Simulation summary

amorphous ternary oxide containing gallium and zinc in a mole ratio of 5 to 1, Ga atom (with a share of the trapped electrons; neighbours O at 1.85, 1.89 and 2.01 Å; nearest metal Ga at 2.41 Å; 2.44 Å from the defect) at interstitial H (charge -1; as a hydroxyl; nearest metals Ga at 2.4 Å, Ga at 2.5 Å, Ga at 2.6 Å, Ga at 3.1 Å and Ga at 3.2 Å); r2SCAN (remark: not checked against measurements; a learned potential made the glass; metals trap two of the electrons; includes a lasting rearrangement of the glass; without the cell's charged background, about 0.2 eV higher per unit of positive charge; with the core hole its sign may differ); Ga 1s binding energy shift without final-state effects, relative to the Ga average in the defect-free film: 0.08 eV; initial-state Ga 1s core-level binding energy shift relative to the same atom in the defect-free structure: -0.28 eV
amorphous In-Ga oxide (In:Ga = 1:1), Ga atom (bonded to 4 O; 3.44 Å from the defect) at an O vacancy holding one H (charge +1; as H on metal; the missing O was bonded to 1 In and 2 Ga; nearest metals Ga at 1.9 Å, Ga at 1.9 Å, In at 2.4 Å, In at 3.4 Å and Ga at 3.5 Å); r2SCAN (remark: not checked against measurements; a learned potential made the glass; without the cell's charged background, about 0.2 eV higher per unit of positive charge; with the core hole its sign may differ); Ga 1s binding energy shift without final-state effects, relative to the Ga average in the defect-free film: 0.26 eV; initial-state Ga 1s core-level binding energy shift relative to the same atom in the defect-free structure: 0.17 eV
amorphous Ga₂O₃ (a-Ga₂O₃), Ga atom (bonded to 5 O; 3.98 Å from the defect) at interstitial H (charge -1; as H on metal; nearest metals Ga at 1.5 Å, Ga at 2.6 Å, Ga at 2.6 Å, Ga at 2.7 Å and Ga at 3.4 Å); r2SCAN (remark: not checked against measurements; a learned potential made the glass; usually not the lowest form at this charge; without the cell's charged background, about 0.2 eV higher per unit of positive charge; with the core hole its sign may differ); Ga 1s binding energy shift without final-state effects, relative to the Ga average in the defect-free film: -0.20 eV; initial-state Ga 1s core-level binding energy shift relative to the same atom in the defect-free structure: -0.10 eV
amorphous ternary oxide containing indium and gallium in a mole ratio of 1 to 2, Ga atom (bonded to 5 O; 3.37 Å from the defect) at an O vacancy with one H 4.3 Å away (charge +1; as H on metal; the missing O was bonded to 1 In and 2 Ga; the metals nearest to the vacant site are Ga at 1.9 Å, In at 2.0 Å, Ga at 2.3 Å, In at 2.9 Å and Ga at 3.5 Å); r2SCAN (remark: not checked against measurements; a learned potential made the glass; without the cell's charged background, about 0.2 eV higher per unit of positive charge; with the core hole its sign may differ); Ga 1s binding energy shift without final-state effects, relative to the Ga average in the defect-free film: -0.02 eV; initial-state Ga 1s core-level binding energy shift relative to the same atom in the defect-free structure: -0.38 eV